DFT results

Calculations on an In atom (with a share of the trapped electrons; neighbours O at 2.19, 2.24, 2.27, 2.58 and 2.64 Å; nearest metal In at 3.08 Å; 1.48 Å from the defect) at an O vacancy (charge 0; the missing O was bonded to 3 In and 1 Ga; nearest metals In at 1.5 Å, In at 2.4 Å, Ga at 2.5 Å, In at 2.6 Å and In at 2.8 Å) in amorphous indium gallium oxide with an atomic In:Ga ratio of 3:1 with r²SCAN (remark: a learned potential made the glass; it may ionize in a larger cell; includes a lasting rearrangement of the glass) yield a change in s-orbital occupation in the atomic sphere relative to the same atom in the defect-free structure of 0.19. Calculations on a Ga atom (with a share of the trapped electrons; neighbours O at 1.86, 1.93 and 2.00 Å; nearest metal Zn at 2.60 Å; 1.72 Å from the defect) at an O vacancy (charge 0; the missing O was bonded to 1 Ga and 3 Zn; nearest metals Zn at 1.5 Å, Ga at 1.7 Å, Zn at 2.2 Å, Zn at 2.2 Å and Zn at 3.3 Å) in amorphous gallium zinc oxide with an atomic Ga:Zn ratio of 1:2 with r²SCAN (remark: a learned potential made the glass) yield a change in s-orbital occupation in the atomic sphere relative to the same atom in the defect-free structure of 0.09. Calculations on a Zn atom (with a share of the trapped electrons; neighbours O at 1.98 and 1.99 Å; nearest metal In at 2.55 Å; 5.41 Å from the defect) at interstitial H (charge -1; as a hydroxyl; nearest metals Ga at 2.5 Å, In at 2.7 Å, Ga at 2.7 Å, In at 2.9 Å and Ga at 3.1 Å) in amorphous In-Ga-Zn-O (In:Ga:Zn = 3:1:1) with r²SCAN (remark: a learned potential made the glass; it may ionize in a larger cell; metals trap two of the electrons, and in HSE06 such forms are almost never as stable as charge +1; includes a lasting rearrangement of the glass) yield a change in s-orbital occupation in the atomic sphere relative to the same atom in the defect-free structure of 0.07. With r²SCAN, we obtain for an In atom (with a share of the trapped electrons; neighbours O at 2.12, 2.13, 2.22 and 2.25 Å; nearest metal In at 2.85 Å; 1.96 Å from the defect) at an O vacancy (charge 0; the missing O was bonded to 3 In and 1 Zn; nearest metals In at 2.0 Å, In at 2.1 Å, In at 2.5 Å, Zn at 2.8 Å and In at 3.0 Å) in amorphous indium zinc oxide with an atomic In:Zn ratio of 2:1 (remark: a learned potential made the glass; it may ionize in a larger cell) a change in s-orbital occupation in the atomic sphere relative to the same atom in the defect-free structure of 0.09. With r²SCAN, we obtain for a Ga atom (with a share of the trapped electrons; neighbours O at 1.84, 1.86 and 1.94 Å; nearest metal In at 2.76 Å; 1.69 Å from the defect) at an O vacancy (charge 0; the missing O was bonded to 2 In, 1 Ga and 1 Zn; nearest metals In at 1.4 Å, Ga at 1.7 Å, In at 2.5 Å, Zn at 2.6 Å and In at 3.5 Å) in amorphous In-Ga-Zn-O (In:Ga:Zn = 10:1:1) (remark: a learned potential made the glass) a change in s-orbital occupation in the atomic sphere relative to the same atom in the defect-free structure of 0.08. Calculations on a Ga atom (with a share of the trapped electrons; neighbours O at 1.86, 1.94, 1.98 and 2.26 Å; nearest metal Ga at 2.53 Å; 1.81 Å from the defect) at an O vacancy with one H 3.0 Å away (charge -1; as H on metal; the missing O was bonded to 3 Ga; the metals nearest to the vacant site are Ga at 1.5 Å, Ga at 1.8 Å, Ga at 2.3 Å, Ga at 3.2 Å and Ga at 3.5 Å) in amorphous Ga₂O₃ (a-Ga₂O₃) with r²SCAN (remark: a learned potential made the glass; metals trap two of the electrons) yield a change in s-orbital occupation in the atomic sphere relative to the same atom in the defect-free structure of 0.08. With r²SCAN, we obtain for a Ga atom (with a share of the trapped electrons; neighbours O at 1.87, 1.91 and 1.93 Å; nearest metal In at 2.93 Å; 1.49 Å from the defect) at an O vacancy (charge 0; the missing O was bonded to 1 In and 2 Ga; nearest metals Ga at 1.5 Å, In at 2.1 Å, Ga at 2.1 Å, In at 3.0 Å and In at 3.5 Å) in amorphous indium gallium oxide with an atomic In:Ga ratio of 2:1 (remark: a learned potential made the glass) a change in s-orbital occupation in the atomic sphere relative to the same atom in the defect-free structure of 0.10. Calculations on a Ga atom (with a share of the trapped electrons; neighbours O at 1.88, 1.92 and 1.98 Å; nearest metal Ga at 2.47 Å; 1.63 Å from the defect) at an O vacancy (charge 0; the missing O was bonded to 1 In and 2 Ga; nearest metals Ga at 1.6 Å, Ga at 1.6 Å, In at 2.9 Å, Ga at 3.1 Å and Zn at 3.1 Å) in amorphous In-Ga-Zn-O (In:Ga:Zn = 1:2:1) with r²SCAN (remark: a learned potential made the glass) yield a change in s-orbital occupation in the atomic sphere relative to the same atom in the defect-free structure of 0.11.